Calculated properties

Crystal & Space group & Case & Functional & Remark & Maximum eigenvalue of the atom's 3×3 on-site Hessian block (all other atoms frozen) [eV/Å²] & Middle eigenvalue of the on-site force-constant matrix with all other atoms held fixed [eV/Å²] & Lowest eigenvalue of the single-atom Hessian (all other atoms frozen) [eV/Å²] \\
\hline
beta-silicon nitride & P63/m, #176 & silicon interstitial (Si_i), charge +3, Cs symmetry, atom: the defect's Si, with 3 N and 1 Si as neighbours & r²SCAN & further local modes may be missing & 24.5 & 18.1 & 9.88 \\
alpha-quartz silica & P3221, #154 & complex formed by tin replacing silicon and an oxygen interstitial (Sn_Si–O_i), charge +2, C1 symmetry, atom: the defect's O, with 1 O as neighbours & r²SCAN & - & 65.0 & 2.75 & 0.56 \\
corundum (alumina) & - & complex formed by carbon replacing oxygen and nitrogen replacing oxygen (C_O–N_O), charge +3, C1 symmetry, atom: the defect's C, with 1 N, 1 O and 2 Al as neighbours & r²SCAN & - & 58.0 & 22.1 & 10.3 \\
diamond cubic Si & Fd-3m & Sn on Si's site next to interstitial N, charge -1, Cs symmetry, atom: the defect's N, with 3 Si as neighbours & r²SCAN & - & 35.1 & 23.3 & 3.95 \\
monoclinic hafnium oxide & P21/c, #14 & complex formed by hydrogen at an interstitial site and an oxygen interstitial (H_i–O_i), charge +1, at a 3-fold site of O, C1 symmetry, atom: the defect's O, with 1 O and 3 Hf as neighbours & r²SCAN & - & 26.0 & 11.6 & 3.56 \\
4H-SiC & P63mc & F on C's site next to P on Si's site, 4H polytype, charge 0, C1 symmetry, atom: the defect's F, with 2 Si as neighbours & r²SCAN & - & 30.3 & 4.32 & 2.92 \\
hafnium silicate & I41/amd, #141 & complex formed by nitrogen replacing oxygen and hydrogen at an interstitial site (N_O–H_i), charge +2, C1 symmetry, atom: the defect's N, with 1 H, 1 O, 1 Si and 1 Hf as neighbours & r²SCAN & - & 48.8 & 31.3 & 20.4 \\
sinoite (disilicon dinitride oxide) & - & complex formed by aluminum replacing silicon and aluminum replacing silicon (Al_Si–Al_Si), charge -1, C1 symmetry, atom: the defect's Al, with 1 O and 3 N as neighbours & r²SCAN & - & 34.8 & 27.5 & 19.9 \\